First-principles data

According to r2SCAN+rVV10, the reaction O-SnBr3* + NH3 → O-SnBr2(NH2)* + HBr (co-reactant's ligand exchange; following O-H* + SnBr4 → O-SnBr3* + HBr; the grafted Sn is bonded to one O of the surface) on OH-terminated α-cristobalite SiO2(101) with 4.9 OH nm⁻² as single silanols (cell area 1.63 nm²) has a TS bond length of the new Sn-N bond of 2.05 angstrom, a TS bond length of the new H-O bond of 1.04 angstrom, a TS bond length of the new H-Br bond of 1.61 angstrom, a TS bond length of the scissile N-H bond of 1.57 angstrom, a TS bond length of the scissile O-H bond of 1.33 angstrom and a TS bond length of the scissile Sn-Br bond of 4.29 angstrom.